Calculated properties

crystal & space group & case & functional & remark & result \\
\hline
indium gallium oxide (amorphous, 1 In per 2 Ga) & - & Ga atom (bonded to 5 O at 1.87 to 2.14 Å), quenched, defect-free, sample ID 7 & r2SCAN with semicore states & such values missed their lab check; a learned potential made the glass & NQCC C_Q for Ga-71 18.6 MHz \\
w-Al$_{0.67}$Sc$_{0.33}$N(0001) capacitor (Pt(111) electrodes, shorted, V = 0) & - & 8 cation planes thick, ordered alloy (minority cations in zigzag chains), epitaxially strained fcc Pt, ideally abrupt interfaces, single polar domain, Hf replacing 100% of the film's outermost cations at the top interface, P down, away from the top interface & spin-polarized r2SCAN+rVV10 on geometries relaxed without spin & the same calculation in HSE06 missed its lab check & electron Schottky barrier height with polarization pointing away from the interface 2.51 eV; φ$_{Bn}$ at the interface where P points from the film into the electrode 1.92 eV; hole Schottky barrier height with polarization pointing away from the interface 0.49 eV; hole SBH at the interface on the head side of the polarization vector 1.08 eV \\
aqueous [Y(C$_3$H$_3$O$_4$)(H$_2$O)$_7$]²⁺ ion & - & square antiprismatic, singlet, ligand bound by 1 carboxyl O, protonated at carboxyl O; ligand, in any protonation state: malonate & B3LYP-D4/C-PCM with 12 explicit outer waters & - & average Y–O bond distance for coordinated carboxy groups 2.339 Å; mean Y–O(water) bond distance 2.422 Å; number of hydrogen bonds donated to outer-sphere water molecules 11; number of hydrogen bonds donated to the solute by outer-shell water molecules 4 \\
zirconium disilicide (ZrSi$_2$) & Cmcm & interstitial Pd atom ($\mathrm{Pd_{i}}$) & r2SCAN & - & partial charge on palladium from Bader analysis -1.75 e; atomic magnetic moment of palladium 0 μ_B; Ω$_{rel}$ 17.6 Å3; shortest palladium-silicon distance 2.33 Å; shortest palladium-zirconium distance 2.96 Å \\
baddeleyite (zirconium oxide) & - & Si on the Zr site complexed with Ta on the Zr site (SiZr–TaZr), charge 0, spin 1/2, about C1 symmetry, nucleus: Ta with 7 O at 1.95 to 2.27 Å, part of the defect, 3.74 Å from the atom with the most spin & HSE06 & transition-metal guests' couplings missed their lab check; this charge is never the stable one; the isotropic part lacks core polarization; in a test radical the isotropic part was over 25% off the all-electron value & anisotropic hf constant b(¹⁸¹Ta) (defined by A∥ = a + 2b) -1.01 MHz \\
C on Si's site with added F near the interface of SiO2 on the polar faces of 4H-SiC & - & 0.8 Å into the 4H-SiC from interface 1, the Si face, (0001), of 4H-SiC against SiO2 & HISS & one site in one model; not checked against measurements & E$_{bind}$ of F (isolated-atom reference, positive = stable against loss of the atom), same charge 0 with and without the atom 5.26 eV; E$_{bind}$ of F (isolated-atom reference, positive = stable against loss of the atom), same charge -1 with and without the atom 4.01 eV; binding energy with respect to free atomic fluorine for a mid-gap Fermi level in 4H-SiC (positive means favourable) 5.26 eV; binding energy relative to an isolated F atom with the Fermi level at the conduction band minimum of 4H-SiC (positive = bound) 4.81 eV \\
clean Al(111) & - & band of the rock of CH3 bonded to Si (the highest in wavenumber of 3 such; 3 modes per cell) at the reacting site before the step SiMe3* → SiMe2* + Me* (earlier: SiMe3(NMe2) dissociates at its bond to NMe2), cell area 1.1 nm² & PBEsol & such values missed their lab check in r2SCAN+rVV10 & harmonic vibrational frequency (intensity-weighted average) 800 cm⁻¹ \\
ordered AlSb$_{0.75}$As$_{0.25}$ & P$\bar{4}$3m & interstitial Cl atom ($\mathrm{Cl_{i}}$), alloy with ordered site occupancies & HSE06 & a lower state may be missing; this method missed its lab check & highest stable charge state 1 e; lowest stable charge state -1 e \\
Nb_Si defect 5.1 Å beneath the Si/Ti-terminated (0001) surface of Ti$_5$Si$_3$ & - & - & rev-vdW-DF2 & this method missed its lab check on pure metals & E$_{sub}$ (Nb replacing Si, solid Nb and Si as references) 3.31 eV \\
zinc-blende ZnS & F-43m & interstitial C & DD-RSH-CAM & a lower state may be missing; this method missed its lab check on levels & emission bandwidth at 300 K for electron capture by a center of charge +1 0.52 eV \\
wurtzite AlN alloyed with Ca and Hf at 8.33% and 8.33% of the cation sites, respectively & - & +2% biaxially strained (0001) film, disorder represented by a single Al$_{40}$Ca$_4$Hf$_4$N$_{48}$ SQS, concerted polarization flip through the flat-layered hexagonal structure & PBEsol & not checked against measurements & ferroelectric switching barrier 197.6 meV per formula unit; reaction energy of polarization switching, E$_{final}$ − E$_{initial}$, without dopant rearrangement 11.5 meV per formula unit; spontaneous polarisation along c, taken as half the switched charge 109.7 μC cm⁻² \\
wurtzite AlN alloyed with Mg and Hf at 8.33% and 8.33% of the cation sites, respectively & - & (0001) film, +3% biaxial strain, one Al$_{40}$Mg$_4$Hf$_4$N$_{48}$ SQS, lowest-barrier unconstrained switching path found, 48 f.u. & r2SCAN+rVV10 & - & volume per cation at the transition state 22.40 Å3; saddle-point c/a ratio 1.484; theoretical band gap (at the transition state) 2.85 eV \\
a free-standing (001) film of 6 cation layers cut from monoclinic (P21/c) ZrO2 & - & 2×1 cell, bare, doped with 1 Ba for Zr and 1 O vacancy per 54 Å² cell, dopants in the outermost cation layer & one-shot HSE06 on r2SCAN+rVV10 orbitals and geometries & not checked against measurements & dopant solution energy per Ba atom, rock-salt BaO consumed and monoclinic ZrO$_2$ released -1.401 eV per Ba \\
Mo(110), with half a layer of O in threefold hollows (2×1) & - & one impact of a neutral 25 eV Xe atom, incident along the normal, on a line that passes 0.97 Å from Mo 0.1 Å below the top and 1.70 Å from Mo at the top, slab at 0 K & r2SCAN molecular dynamics & one trajectory, not a mean & kinetic energy of the atoms remaining in or on the target in the last MD frame (619 fs) 4.43 eV; net potential energy gained by the end of the 619 fs simulation 5.01 eV; energy transferred to the surrounding solid, modelled by damping, over the full 619 fs trajectory 13.54 eV \\
ferroelectric orthorhombic hafnium dioxide & - & Si on the Hf site complexed with Si on the Hf site (SiHf–SiHf), charge -1, spin 1/2, about C1 symmetry, nucleus: Si with 6 O at 1.79 to 1.87 Å, part of the defect, 3.12 Å from the atom with the most spin & DD-PBE0 on HSE06 geometries & this charge is never the stable one; the electron may be partly the host's own & atomic spin population (Voronoi partitioning) 0.011 electrons \\
a shorted capacitor of polar (Pca21) Hf0.5Zr0.5O2 (001) between Ta-ended TaN(111) electrodes & - & 8 cation planes thick, ordered alloy, rock-salt TaN strained to fit the film, abrupt single-domain model, polarization counted from cubic fluorite, with 1/2 H added for each outermost cation at its top interface, polarized away from the top interface, at the interface that the polarization points away from & r2SCAN+rVV10 & not checked against measurements & max. height of film O above the film's terminating cation layer 1.66 Å \\
single Co atom adsorbed on a pseudomorphic Cu bilayer on Ir(111) & - & - & transition-state theory on PBEsol with r2SCAN+rVV10's prefactor & not checked against measurements; the added element's arrangement is assumed; only a scale, as the barrier is under 3 kT & surface-diffusion hop rate per path, lowest-barrier direction, 400 °C 3.5e+11 s⁻¹ \\
VN(100), bare before modification, with each of 1.5 N per nm² replaced by 3 Cl & - & removal of one surface atom as VCl(g), 0.67 nm² surface cell & RPBE//r2SCAN+rVV10 & not checked against measurements; an upper bound; its electronic state is in doubt & energy cost of removal at the easiest site found, with any ligands abstracted from the surface 4.91 eV \\
AlH$_3$Cl* dissociation to AlH$_2$Cl* + H* on the RuAl(110) surface exposing both Al and Ru & - & - & rev-vdW-DF2 & - & Al-H separation at the saddle point for the dissociating bond 2.46 Å; ν‡ (magnitude of the imaginary frequency, fixed slab) 305 cm⁻¹; q$_{ads}$(TS), net Bader charge -0.07 e \\
Al$_3$Ir & P6$_3$/mmc & isolated 1.2 nm thick (10$\bar{1}$0) slab, 10 atomic layers, Al-terminated on both sides, T = 300 K, transport along [1$\bar{2}$10] & RPBE on rescaled r2SCAN geometries & not checked against measurements; partly reconstructed from the ideal cut & width-normalised ballistic conductance for a chemical potential shift of -0.2 eV 5.42 G₀/nm; width-normalised ballistic conductance for a chemical potential shift of -0.1 eV 5.47 G₀/nm; width-normalised ballistic conductance for a chemical potential shift of +0.1 eV 5.74 G₀/nm; width-normalised ballistic conductance for a chemical potential shift of +0.2 eV 5.39 G₀/nm \\
aqueous cleavage of the Si-N bond of Si(NH$_2$)$_2$(OH)-N(SiH$_3$)$_2$ (a cluster model of silicon nitride) by the HO$_2$⁻ anion with its O-O bond intact & - & extra explicit waters: 3, etchant: 1 M, mechanism: associative & PBE0-D3(BJ)/SMD//B3LYP-D4 & this method missed its lab check; ωB97M-V's Si-N barriers are far below those from measured etch rates & free energy of activation ΔG$_{act}$ (25 °C, max. rise from reactants or any prior minimum) 65.5 kJ mol⁻¹; log10 of the per-bond transition state theory rate in s⁻¹ at 25 °C in 1 M etchant 1.3 \\
amorphous InGaZnO4 (cooled at 270 K/ps) & - & O atom (neighbours Ga at 1.86 Å (which has 4 O), Zn at 2.05 Å (5 O), Ga at 2.06 Å (3 O), In at 2.36 Å (5 O); 2.63 Å from the defect) at an O vacancy (charge 0; the missing O was bonded to 2 In, 1 Ga and 1 Zn; nearest metals Ga at 1.5 Å, Zn at 2.2 Å, In at 2.3 Å, In at 2.8 Å and Ga at 3.3 Å), 1 eV broadening, energy scale calibrated to ZnO's measured peak & r2SCAN with a full core hole & not checked against measurements; a learned potential made the glass & O K-edge XANES peak height (absolute cross section, peak 1 of 3) 0.82 Mb; absolute height of the 2nd of 3 peaks in the oxygen K-edge absorption spectrum 1.03 Mb; maximum cross-section of the 3rd of 3 peaks in the O K-edge absorption spectrum 0.67 Mb \\
ZnTe (F-43m) with Br on 6.25% of the Te sites (1.1×10²¹ cm⁻³) & - & periodic array of neutral dopants, at the undoped r2SCAN+rVV10 lattice, no spin-orbit coupling & LAK on r2SCAN geometries & the same calculation in HSE06 missed its lab check; the Fermi level is uncertain; the sampled k-points may miss some valleys & Fermi energy E$_F$ above the valence-band maximum (VBM) 2.646 eV; increase in the optical gap ΔE$_g$,opt 0.576 eV \\
the aqueous cleavage of the Si-H bond of Si(SiH3)2(OH)-H (a cluster model of silicon) by NH2O⁻ & - & 3 further explicit waters, etchant at 1 mol/L, associative path & ωB97M-V/C-PCM//B3LYP-D4 & this method missed its lab check; the change with temperature is unreliable & log10 of the per-bond transition state theory rate in s⁻¹ at 80 °C in 1 M etchant 4.7 \\
fluorinated ZnO(10$\bar{1}$0) surface of wurtzite, 11.9 F per nm² & - & surface Zn atom (bonded to 3 F and O, and to Cl of the adsorbate; 1.3 Å below the adsorbate-free surface's top heavy atom) beside reacted AlMe2Cl (split into C2H6Al (on F, O and Zn) and Cl (on Zn)), coverage 0.75 × 10¹⁴ cm⁻² & r2SCAN ΔSCF on r2SCAN+rVV10 geometries & its lab check passed, but had no case like this; the surface is metastable, as it has a lower form; other products may be lower & zinc 2p3/2 core-electron binding energy shift (ΔCEBE) from the same level in the substrate 0.58 eV; initial-state contribution to the Zn 2p3/2 core-level shift relative to the substrate peak -0.12 eV; screening component of the substrate-referenced zinc 2p3/2 binding-energy shift 0.70 eV \\
ordered Hf$_{0.5}$Zr$_{0.5}$O$_2$ & Pc & Y on the Zr site (YZr), polar orthorhombic phase, Hf and Zr in alternate (001) planes, charge 0, spin 1/2, about C1 symmetry, nucleus: Hf with 7 O at 2.05 to 2.21 Å, 2.16 Å from the atom with the most spin & DD-PBE0 on HSE06 geometries & a lower, rearranged state exists & atomic spin population (Voronoi partitioning) -0.017 electrons \\
gallium zinc oxide (amorphous, 1 Ga per 5 Zn) & - & O atom (bonded to 1 Ga and 2 Zn at 1.83 to 1.94 Å), quenched, defect-free, sample ID 5 & r2SCAN with semicore states & such values missed their lab check; a learned potential made the glass & ¹⁷O NMR quadrupolar coupling parameter C_Q 3.37 MHz \\
germanium monotelluride (GeTe) & R3m & polar rhombohedral structure, in compression along [2-1-10], other stresses relaxed & r2SCAN & - & interatomic distance of the most elongated Ge-Te neighbor pair at 10% strain in compression 3.567 Å; interatomic distance of the most elongated Ge-Te neighbor pair at 12% strain in compression 3.635 Å \\
amorphous mixed oxide of indium, gallium and zinc in the atomic proportions 1:2:1 & - & H atom (neighbours Ga at 1.59 Å (which has 3 O), Zn at 1.78 Å (3 O); nearest O at 2.15 and 2.53 Å) at an O vacancy with one H 3.4 Å away (charge 0; as H on metal; the missing O was bonded to 1 In, 2 Ga and 1 Zn; the metals nearest to the vacant site are In at 1.8 Å, Zn at 2.0 Å, Ga at 2.5 Å, Ga at 3.2 Å and Ga at 3.3 Å) & r2SCAN & not checked against measurements; a learned potential made the glass; this form is never the stable one in HSE06 & ¹H isotropic hyperfine coupling constant -5.1 MHz; A$_{min}$(¹H) (hyperfine principal value of smallest magnitude) -2.5 MHz; intermediate-magnitude principal value of the ¹H hyperfine tensor -6.1 MHz; ¹H hyperfine interaction along the principal axis of strongest coupling -6.7 MHz \\
SiMe3(NMe2) adsorbed on fluorinated MgO(111), with 13.1 bridging F per nm² & - & molecularly adsorbed at 1.09 per nm² & HSE06-D3//r2SCAN+rVV10 & not checked against measurements & E$_{ads}$ (negative for stable adsorption) -0.64 eV \\
substitutional Sb at the Si site 2.1 Å below the Sc-terminated ScSi(010) surface & - & axis convention c < a < b & BEEF-vdW on rescaled rev-vdW-DF2 geometries & the same calculation in rev-vdW-DF2 missed its lab check on pure metals & Sb-on-Si defect formation energy E$_f$ (chemical potentials: gas-phase SbH$_3$ − 3/2 H$_2$ for Sb, elemental solid for Si) -0.48 eV \\
gaseous MgH & - & name: magnesium monohydride & binary-encounter-Bethe (BEB) theory on Hartree-Fock orbitals with an ωB97M-V threshold & this method missed its lab check & total electron ionization (EI) cross-section maximum 4.81 Å² \\